Calculated properties

Task: estimate the PBEsol on rescaled r2SCAN geometries result for the V_Ni–H complex in NiSi2 in Fm-3m (H coordinated by 2 Si) (remark: not checked against measurements).
Answer: Eb of interstitial H to the vacancy (no ZPE, Eb > 0 for attraction) 0.50 eV and trapping energy of interstitial hydrogen at the vacancy (positive if trapping is favourable, including r2SCAN zero-point energy) 0.47 eV